| compound | space group | system | method | result |
|---|---|---|---|---|
| monazite-type LaAsO4 | P21/c | - | DFT-HSE06 | calculated band gap 6.41 eV |
| BaO$_6$Ru$_2$ | No. 162 | - | DFT-r2SCAN | enthalpy of formation -1.67 eV atom⁻¹ |
| Y3InO6 | R-3 | interstitial Cu | r2SCAN, against HSE06's band edges | position of the defect's donor level below E$_{CBM}$ 1.02 eV; acceptor ionisation energy (E$_A$ − E$_V$) 4.39 eV; ionisation energy of the defect's deepest level with respect to the closer band edge 1.62 eV |
| Hf3AlC | Cmcm | (010) surface | DFT-r2SCAN | surface energy per unit area 2.09 J m⁻² |